Calculated properties

Crystal, Symmetry, Theory, Magnetic moment [μB/atom]
Na2Pd5P3, C2/c, r2SCAN, 0.00
MgGe2F6, Pmn21, r2SCAN+rVV10, 0.00